{"compound": "Cr1 I6 Mg1 Rb1", "space_group": "P312", "method": "HLE16", "remark": "doubtful", "harmonic average of the effective mass of holes over crystal directions [m₀]": 1.303}
{"compound": "Na1 S1", "space_group": "Cmce", "system": "+2.25% shear, axes [100] and [010]", "method": "GGA-PBEsol", "remark": "doubtful: it relaxed to a cell whose proportions differ from the given one's by over 8%", "harmonic average of the effective mass of holes over crystal directions [m₀]": 1.401, "energy difference ΔE with respect to the unstrained lattice [meV atom⁻¹]": 0.584, "shear stress [GPa]": 0.388}